Simulation summary

Compound; Symmetry; System; Functional; Theoretical E_LUMO − E_HOMO [eV]
SiGe3; P3m1; As substituting for Ge (site 3 of 9), 1 in 36; GGA-PBE; 0.000